DFT results

| formula | case | method | remark | ¹¹⁵In quadrupolar coupling constant C_Q [MHz] |
|---|---|---|---|---|
| amorphous form of InGaZnO<sub>4</sub> | In atom (bonded to 5 O; 3.74 Å from the defect) at interstitial H (charge -1; as a hydroxyl; nearest metals Ga at 2.5 Å, Ga at 2.7 Å, In at 2.7 Å, Zn at 2.7 Å and Ga at 2.8 Å) | LAK on r2SCAN geometries | such values missed their lab check, which had only other elements; a learned potential made the glass; it may ionize in a larger cell; metals trap two of the electrons, and in HSE06 such forms are almost never as stable as charge +1; includes a lasting rearrangement of the glass; the sign means little, as η is near 1 | 152 |